First-principles data

At the HSE06+SOC level, the Ga0.6875Al0.3125N–Ga0.875Al0.125N heterointerface grown on GaN(0001) (remark: this method failed a lab check: barrier for holes) shows a hole barrier from the first layer into the second of -0.112 eV.
At the a dielectric-dependent hybrid+SOC level, β-Al0.25In0.25Ga1.5O3/β-Al0.25Ga1.75O3 on β-Ga2O3(010) (remark: this method failed a lab check: barrier for holes) shows a hole barrier from the first layer into the second of -0.00999 eV.
At the HSE06+SOC level, Ge/Al0.75Ga0.25As on GaAs(110) shows a hole barrier from the first layer into the second of 1.09 eV, a theoretical first layer's gap of 0.711 eV and a theoretical second layer's gap of 1.95 eV.
According to HSE06+SOC, the Ga0.8125Al0.1875N–AlN heterointerface grown on Al0.5625Ga0.4375N(10−10) (remark: this method failed a lab check: barrier for holes) has a hole barrier from the first layer into the second of 0.742 eV.